Calculated properties

Calculations on Sr2GaAsN (P21/m) with r²SCAN yield an enthalpy of formation of -0.9 eV per atom.
Calculations on tetragonal Zr2Pd2GaSb (I-42d) with r²SCAN yield an enthalpy of formation of -0.9 eV per atom.
With r2SCAN+rVV10, we obtain for Fr2KH3 (Immm) an enthalpy of formation of -0.2 eV per atom.
With r²SCAN, we obtain for tetragonal La2Cu4Ga3Si (P-4m2) an enthalpy of formation of -0.5 eV per atom.
Calculations on tetragonal Cs2BaCeF8 (I-4m2) with r²SCAN yield an enthalpy of formation of -3.7 eV per atom.
Calculations on tetragonal Na2SrCoO4 (I-4) with r2SCAN+U yield an enthalpy of formation of -1.8 eV per atom.
With r²SCAN, we obtain for tetragonal CaIrZnSi2 (I-4m2) an enthalpy of formation of -0.6 eV per atom.
Calculations on monoclinic RbCuGaF6 (C2) with r2SCAN+U yield an enthalpy of formation of -2.6 eV per atom.
With r2SCAN+rVV10, we obtain for trigonal KNaTcBr6 (P-31c) an enthalpy of formation of -1.1 eV per atom.
Calculations on trigonal Ca3Rh2H12 (P-3m1) with r²SCAN yield an enthalpy of formation of -0.6 eV per atom.
Calculations on triclinic C11H11CdN3O8 (P-1) with r2SCAN+rVV10 yield an enthalpy of formation of -0.5 eV per atom.
Calculations on monoclinic LiOsO4 (P2/c) with r²SCAN yield an enthalpy of formation of -1.4 eV per atom.
Calculations on rhombohedral ordered Mg0.75Hg0.25Br2 (R-3m) with r2SCAN+rVV10 yield an enthalpy of formation of -1.4 eV per atom.
Calculations on orthorhombic SrLaAuTe3 (Pnma) with r2SCAN+rVV10 yield an enthalpy of formation of -1.5 eV per atom.
Calculations on tetragonal Sc2IrPd (P4/mmm) with r²SCAN yield an enthalpy of formation of -1.0 eV per atom.
With r²SCAN, we obtain for RbNa6Hg4 (P-6m2) an enthalpy of formation of -0.2 eV per atom.
Calculations on cubic Fr2TlCuI6 (Fm-3m) with r2SCAN+rVV10 yield an enthalpy of formation of -0.9 eV per atom.
With r2SCAN+U, we obtain for Bi2FeTiO6 (P21/c) an enthalpy of formation of -2.0 eV per atom.
Calculations on NiPd12Al3 (P4/mmm) with r²SCAN yield an enthalpy of formation of -0.4 eV per atom.
With r²SCAN, we obtain for trigonal Mg3Ag2Zn2Ga4 (P-3m1) an enthalpy of formation of -0.1 eV per atom.
With r²SCAN, we obtain for MgVRhIr (F-43m) an enthalpy of formation of -0.5 eV per atom.
With r²SCAN, we obtain for hexagonal Ca5Pt3 (P6_3/mcm) an enthalpy of formation of -0.9 eV per atom.
Calculations on monoclinic C18H8Cl4O2 (C2/c) with r2SCAN+rVV10 yield an enthalpy of formation of -0.1 eV per atom.
Calculations on cubic Cu3(PF6)F6 (Im-3m) with r²SCAN yield an enthalpy of formation of -2.1 eV per atom.
With r2SCAN+rVV10, we obtain for CsRb2CdBr5 (I4/mcm) an enthalpy of formation of -1.7 eV per atom.
Calculations on tetragonal HfTiNbAu (P4mm) with r²SCAN yield an enthalpy of formation of -0.3 eV per atom.
With r2SCAN+rVV10, we obtain for cubic Fr2NaCmI6 (Fm-3m) an enthalpy of formation of -1.6 eV per atom.
Calculations on NbVNi2 (P4/mmm) with r²SCAN yield an enthalpy of formation of -0.1 eV per atom.
Calculations on monoclinic Li3PoO3(OH) (P2_1/m) with r2SCAN+rVV10 yield an enthalpy of formation of -1.7 eV per atom.
Calculations on tetragonal CuIn4 (P4/mmm) with r²SCAN yield an enthalpy of formation of 0.0 eV per atom.
With r²SCAN, we obtain for tetragonal Mn2Fe2NiIrGa2 (P-4m2) an enthalpy of formation of -0.2 eV per atom.
Calculations on monoclinic Rb3Co(CN)6 (P2_1/c) with r²SCAN yield an enthalpy of formation of -0.2 eV per atom.